DFT results

compound & symmetry & functional & net magnetic moment [μB per atom] \\
\hline
Bi1 F6 In1 Rb1 & F$\bar{4}$3m, No. 216 & r²SCAN & 0.00 \\
LiAgCdSnSe4 & Pc & r²SCAN & 0.00 \\
P3 Sc4 & R$\bar{3}$m, No. 166 & r²SCAN & 0.00 \\
In6 Mg5 & C2/m, No. 12 & r²SCAN & 0.00 \\
C18 Si17 & R3, No. 146 & r²SCAN & 0.00 \\
Cd2 S2 Se6 Si3 & P2, No. 3 & r²SCAN & 0.00 \\
K1 O6 Sr1 Ta1 Ti1 & P4mm, No. 99 & r2SCAN+rVV10 & 0.00 \\
LiYS2 & R-3m & r²SCAN & 0.00 \\
Nb7HTe2 & Imm2 & r2SCAN+rVV10 & 0.00 \\
Al4 Cu3 Ga4 Ni1 & R$\bar{3}$m, No. 166 & r²SCAN & 0.00 \\
O6 Sr1 Ti2 Y1 & Pc, No. 7 & r2SCAN+U & 0.10 \\
WMo3As8Te8 & P3m1 & vdW-DF3-opt2 & 0.00 \\